PET-MAD-S 1.6 (machine-learned potential) run on SrAgBiSe3 (P21/m, no. 11) finished: bulk modulus = 40 GPa
PET-OMat-S (machine-learned potential) run on Hf3ZrN4 (C2/c, no. 15) finished: bulk modulus = 249 GPa
DFT-PBEsol run on Hf2Zr3Rh3 (Immm, no. 71) finished: bulk modulus = 155 GPa
MACE-MPA-0+D3(BJ) (machine-learned potential) run on Y2ScGaN4 (C2/m, no. 12) finished: bulk modulus = 169 GPa
DFT-PBEsol run on TaNbW2 (Fm-3m, no. 225) finished: bulk modulus = 256 GPa
SevenNet-l3i5+D3(BJ) (machine-learned potential) run on Cu2SnCl6 (R3, no. 146) finished: bulk modulus = 18 GPa
DFT (r2SCAN) run on La8CuSn2 (P-1, no. 2) finished: bulk modulus = 35 GPa
DFT-PBEsol run on Ba2Pt6AlP (R-3m, no. 166) finished: bulk modulus = 123 GPa
DFT-PBEsol run on Y5SiSe4 (I4/m) finished: bulk modulus = 82 GPa
DFT-PBEsol run on MoNi2Zn (P4/mmm, no. 123) finished: bulk modulus = 210 GPa
PET-OMat-S (machine-learned potential) run on NiPd2Cd4 (I4/mmm, no. 139) finished: bulk modulus = 86 GPa
PET-OMat-S (machine-learned potential) run on NiGeP3 (Cc, no. 9) finished: bulk modulus = 97 GPa
DFT-PBEsol run on BaCaCdSb2 (Cmc21, no. 36) finished: bulk modulus = 38 GPa
PET-OMAD-S (machine-learned potential) run on Sr6AsP3 (Cm, no. 8) finished: bulk modulus = 35 GPa
hybrid DFT (HSE06) run on RbCrSe2 (R3m, no. 160) finished: bulk modulus = 47 GPa
MACE-MPA-0 (machine-learned potential) run on Hf5Nb3In4 (Cm, no. 8) (remark: doubtful: it relaxed to a cell whose proportions differ from the given one's by over 8%) finished: bulk modulus = 117 GPa